rMS-RPBEl run on metallic rhodium(0001) (R3̄m), 19.6 Å thick layer (remark: doubtful: it includes the strain energy of another functional's geometry) finished: surface energy per unit area = 2.04 J/m^2
PET-MAD-S 1.6 (machine-learned potential) run on Y4Rh2Au (R-3m), (10-11) surface, 12.4 Å film finished: surface energy per unit area = 1.21 J/m^2
r2SCAN meta-GGA run on Ga₄NP₂As(112̄0) (P3m1), 3.7 Å thick layer (remark: doubtful: the reference from which the result counts may be unsound) finished: surface energy per unit area = 0.35 J/m^2
DFT-LDA run on platinum monoboride(100) (I4/mmm), 3.8 Å thick layer (remark: doubtful: it includes the strain energy of another functional's geometry) finished: surface energy per unit area = 2.32 J/m^2
HSE12s run on Cs₂ZnSi(010) (Cmcm), 7.8 Å thick layer (remark: doubtful: it includes the strain energy of another functional's geometry) finished: surface energy per unit area = 0.25 J/m^2
PET-OMat-S (machine-learned potential) run on ZrIrP (Pnma), (100) surface, 16.2 Å film finished: surface energy per unit area = 2.24 J/m^2
DFT-LDA run on Ag₂CdSiS₄(100) (I4̄2m), 5.5 Å thick layer (remark: doubtful: it includes the strain energy of another functional's geometry) finished: surface energy per unit area = 0.74 J/m^2
PET-MAD-S 1.6 (machine-learned potential) run on Ti₂Te₃(010) (C2/m), 7.5 Å thick layer finished: surface energy per unit area = 0.74 J/m^2